First-principles data

When the (101) surface of MgRh3Al2 (space group P4/mmm) (ending in RhAl over MgRh) is calculated with r2SCAN meta-GGA, the E_surf is 2.41 J m-2.

When a configurationally random alloy of CoRhMnGe (space group Fm-3m, No. 225) is calculated with r2SCAN meta-GGA, the ΔE_f is -0.42 eV atom⁻¹.

When SrCd2Sb2 (0001) (space group P-3m1, No. 164) (outermost layer Cd, subsurface Sb) is calculated with r²SCAN+rVV10, the E_surf is 0.52 J m-2.

We ran DD-RSH-CAM on Al_Zn in stannite Cu2ZnSnS4 and found that its (0/+) thermodynamic transition level above the valence band edge is 1.54 eV and its (0/+) thermodynamic transition level below the conduction band edge is 0.02 eV.